At the rev-vdW-DF2 level, the band of the rock of SiH3 bonded to Si (mixed with the rock of SiH2 bonded to two Si; 2 modes per cell) at the reacting site before the step Si2H5* → SiH* + SiH4(g) (at two bonded surface atoms (Si-Si2H5 and Si-H)) on otherwise H-covered Si(110) (1.3 nm² cell) shows a harmonic freq. (intensity-weighted avg.) of 490 cm⁻¹.
According to r2SCAN+rVV10, the band of the O-H stretch of hydrogen-bonded OH bonded to Mo and Si (one mode per cell) at the reacting site after the step Mo(CO)6 → Mo(CO)5* + CO on hydroxylated (101) face of α-cristobalite SiO2 with 4.9 OH nm⁻² present as single silanols (cell covering 1.6 square nanometres) (remark: such values missed their lab check in r2SCAN+rVV10; the product may have lower forms) has a harmonic vibrational wavenumber ν̃ of 3531 cm⁻¹ and a harmonic wavenumber ν̃ of the deuterated analogue (D instead of H) of 2572 cm⁻¹.